## Hg2Os2O7 (space group Fd-3m)
r2SCAN results
theoretical band gap: 0.00 eV

## Ir2CrAl (space group P4/mmm)
r2SCAN results
average interband dielectric loss factor ε″ over the 800–2500 nm band: 35

## RhInSb (space group No. 216)
r2SCAN results
K0: 113 GPa

## C15H9NO3 (space group No. 4)
r2SCAN+rVV10 results
heat of formation: 0.01 eV per atom

## Sc5Al3C4 (space group No. 127)
r2SCAN results
Im ε_inter at ħω = 3 eV: 11
Im ε_inter at ħω = 5 eV: 8.0

## orthorhombic CuGeO3 (space group Pmma)
r2SCAN+U results
energy above the ground-state hull: 19 meV atom⁻¹
density ρ: 5.07 g/cm^3
observed: density 5.11 g/cm³

## K6Cl5F (space group C2/m)
r2SCAN+rVV10 results
hole eff. mass (a direction): 4.2 m0
mh* along b: 4.4 m0
mh* (⊥ ab plane): 6.6 m0

## NaSc2PaS6 (space group No. 146)
r2SCAN results
energy above the ground-state hull: 52 meV atom⁻¹
atomization energy per atom: 5.25 eV per atom
density ρ: 3.84 g/cm^3
ΔEf with SOC: -1.930 eV per atom

## Mg2CoCr3S8 (space group R-3m)
r2SCAN results
Co quadrupolar coupling constant CQ (absolute value): 4.98 MHz
highest ν_NQR(Co): 1.07 MHz
EFG tensor eigenvalue Vzz for Cr: -1.39 ×10²¹ V/m²
asymmetry parameter η of the Cr EFG tensor: 0.86
Cr quadrupolar coupling constant CQ (absolute value): 5.04 MHz
highest ν_NQR(Cr): 2.81 MHz

## Li3TiV3O8 (space group No. 12)
r2SCAN+U shifted to the HSE06 gap results
theoretical absorption onset relative to the band gap: 0.60 eV
photon energy hν at the 10 per micron onset of direct absorption: 2.91 eV
α at 589 nm (direct transitions only): 0.00 per μm
ideal PCE at 0.5 μm absorber thickness (direct transitions only): 4.9 %

## Ba2As2S5 (space group Pca21)
r2SCAN+rVV10 shifted to the HSE06 gap results
theoretical absorption onset relative to the band gap: 0.03 eV
photon energy hν at the 10 per micron onset of direct absorption: 2.40 eV
α at 589 nm (direct transitions only): 2.1 per μm
ideal PCE at 0.5 μm absorber thickness (direct transitions only): 21.3 %

## MnNbVO6 (space group No. 29)
r2SCAN+U shifted to the HSE06 gap results
theoretical absorption onset relative to the band gap: 0.20 eV
photon energy hν at the 10 per micron onset of direct absorption: 2.49 eV
α at 589 nm (direct transitions only): 0.00 per μm
ideal PCE at 0.5 μm absorber thickness (direct transitions only): 14.9 %